Computed values

formula & space group & case & functional & a-axis length [Å] & lattice parameter c [Å] & ρ [g cm⁻³] & average nearest-neighbor distance [Å] & shortest S–neighbor distance in the first coordination shell [Å] & maximum distance from S to its first-shell neighbors [Å] \\
\hline
CdZn3S3Te & P3m1 & at 0.5 GPa & DFT-HSE06 & 4.033 & 13.25 & 4.736 & 2.410 & 2.325 & 2.541 \\